Computed values

compound, space group, case, functional, remark, substitutional energy [eV]
rhombohedral Sn2Te3, R-3m, "point defect P_Te (3-fold site), on 1 of 21 sublattice sites", LDA, doubtful: it includes the strain energy of another functional's geometry, 0.9